DFT results

We ran r²SCAN on Bi2YO4I [P4/mmm] and found that its band center of the strongest IR absorption is 266 1/cm, its IR intensity of the most intense mode is 4821 km/mol, its total integrated IR intensity is 7799 km/mol and its highest longitudinal-optic (LO) polar mode frequency is 527 1/cm. We ran r2SCAN+rVV10 and r2SCAN on ZnErCsSe3 [Cmcm] and found that its band center of the strongest IR absorption is 129 1/cm, its IR intensity of the most intense mode is 316 km/mol, its total integrated IR intensity is 956 km/mol and its highest longitudinal-optic (LO) polar mode frequency is 247 1/cm. When CrMnO3 [P-1] is calculated with r2SCAN+U and HSE06, the band center of the strongest IR absorption is 590 1/cm, the IR intensity of the most intense mode is 732 km/mol, the total integrated IR intensity is 4046 km/mol and the highest longitudinal-optic (LO) polar mode frequency is 749 1/cm. When PtDySb [F-43m] is calculated with r²SCAN, the band center of the strongest IR absorption is 126 1/cm, the IR intensity of the most intense mode is 66.8 km/mol, the total integrated IR intensity is 109 km/mol and the highest longitudinal-optic (LO) polar mode frequency is 154 1/cm. We ran r2SCAN+U and HSE06 on K2CoSe2O6 [C2/m] and found that its band center of the strongest IR absorption is 718 1/cm, its IR intensity of the most intense mode is 1379 km/mol, its total integrated IR intensity is 4570 km/mol and its highest longitudinal-optic (LO) polar mode frequency is 825 1/cm. When Ba2Mn2Sb2O [P63/mmc] is calculated with r2SCAN+rVV10 and PBEsol+U, the band center of the strongest IR absorption is 559 1/cm, the IR intensity of the most intense mode is 1356 km/mol, the total integrated IR intensity is 3029 km/mol and the highest longitudinal-optic (LO) polar mode frequency is 597 1/cm. We ran r²SCAN on Cu3LaS3 [P-31m] and found that its band center of the strongest IR absorption is 207 1/cm, its IR intensity of the most intense mode is 665 km/mol, its total integrated IR intensity is 1967 km/mol and its highest longitudinal-optic (LO) polar mode frequency is 303 1/cm. When MnSiO3 [C2/c] is calculated with r2SCAN+U and HSE06, the band center of the strongest IR absorption is 912 1/cm, the IR intensity of the most intense mode is 640 km/mol, the total integrated IR intensity is 3600 km/mol and the highest longitudinal-optic (LO) polar mode frequency is 1105 1/cm. When PtMgY2O6 [P21/c] is calculated with r²SCAN, the band center of the strongest IR absorption is 467 1/cm, the IR intensity of the most intense mode is 931 km/mol, the total integrated IR intensity is 7091 km/mol and the highest longitudinal-optic (LO) polar mode frequency is 699 1/cm. When NbAgTeO6 [P-31c] is calculated with r²SCAN, the band center of the strongest IR absorption is 433 1/cm, the IR intensity of the most intense mode is 2930 km/mol, the total integrated IR intensity is 8141 km/mol and the highest longitudinal-optic (LO) polar mode frequency is 698 1/cm. We ran r2SCAN+U+rVV10 and HSE06 on V2NiF12 [P-1] and found that its band center of the strongest IR absorption is 589 1/cm, its IR intensity of the most intense mode is 1150 km/mol, its total integrated IR intensity is 6217 km/mol and its highest longitudinal-optic (LO) polar mode frequency is 824 1/cm. When alpha-CuNaPO4 is calculated with r2SCAN and HSE06, the band center of the strongest IR absorption is 1032 1/cm, the IR intensity of the most intense mode is 911 km/mol, the total integrated IR intensity is 4092 km/mol and the highest longitudinal-optic (LO) polar mode frequency is 1146 1/cm. When Cs2GeP4O13 [P-1] is calculated with r²SCAN, the band center of the strongest IR absorption is 908 1/cm, the IR intensity of the most intense mode is 1909 km/mol, the total integrated IR intensity is 12842 km/mol and the highest longitudinal-optic (LO) polar mode frequency is 1327 1/cm. We ran r²SCAN on CsLi2(OH)3 [P21/m] and found that its band center of the strongest IR absorption is 423 1/cm, its IR intensity of the most intense mode is 632 km/mol, its total integrated IR intensity is 3061 km/mol and its highest longitudinal-optic (LO) polar mode frequency is 3822 1/cm. We ran r²SCAN on Zn2Ba2B6O13 [P-1] and found that its band center of the strongest IR absorption is 1219 1/cm, its IR intensity of the most intense mode is 3443 km/mol, its total integrated IR intensity is 17651 km/mol and its highest longitudinal-optic (LO) polar mode frequency is 1508 1/cm. When LaY3V4O16 [C222] is calculated with r²SCAN, the band center of the strongest IR absorption is 786 1/cm, the IR intensity of the most intense mode is 5622 km/mol, the total integrated IR intensity is 23578 km/mol and the highest longitudinal-optic (LO) polar mode frequency is 960 1/cm. When ScAu3O6 [P-1] is calculated with r²SCAN, the band center of the strongest IR absorption is 661 1/cm, the IR intensity of the most intense mode is 2002 km/mol, the total integrated IR intensity is 5915 km/mol and the highest longitudinal-optic (LO) polar mode frequency is 744 1/cm. We ran r²SCAN on SrLi4N2 [I41/amd] and found that its band center of the strongest IR absorption is 346 1/cm, its IR intensity of the most intense mode is 1198 km/mol, its total integrated IR intensity is 4309 km/mol and its highest longitudinal-optic (LO) polar mode frequency is 754 1/cm. We ran r²SCAN on stannite CuZn2GaSe4 [I-42m] and found that its band center of the strongest IR absorption is 210 1/cm, its IR intensity of the most intense mode is 366 km/mol, its total integrated IR intensity is 1287 km/mol and its highest longitudinal-optic (LO) polar mode frequency is 260 1/cm. We ran r²SCAN on Ca2P2O7·2H2O [P-1] and found that its band center of the strongest IR absorption is 3441 1/cm, its IR intensity of the most intense mode is 1552 km/mol, its total integrated IR intensity is 12959 km/mol and its highest longitudinal-optic (LO) polar mode frequency is 3493 1/cm. We ran r2SCAN+rVV10 and r2SCAN on SbTeI [C2/m] and found that its band center of the strongest IR absorption is 46 1/cm, its IR intensity of the most intense mode is 336 km/mol, its total integrated IR intensity is 684 km/mol and its highest longitudinal-optic (LO) polar mode frequency is 179 1/cm. When Rb3PS4 [Pnma] is calculated with r2SCAN+rVV10 and r2SCAN, the band center of the strongest IR absorption is 542 1/cm, the IR intensity of the most intense mode is 502 km/mol, the total integrated IR intensity is 1852 km/mol and the highest longitudinal-optic (LO) polar mode frequency is 571 1/cm. When V2TiSr3O9 [C2] is calculated with r2SCAN+U and HSE06, the band center of the strongest IR absorption is 256 1/cm, the IR intensity of the most intense mode is 5570 km/mol, the total integrated IR intensity is 29054 km/mol and the highest longitudinal-optic (LO) polar mode frequency is 826 1/cm. We ran r2SCAN+U and HSE06 on TiNiZnO4 [Imma] and found that its band center of the strongest IR absorption is 272 1/cm, its IR intensity of the most intense mode is 1773 km/mol, its total integrated IR intensity is 6725 km/mol and its highest longitudinal-optic (LO) polar mode frequency is 756 1/cm.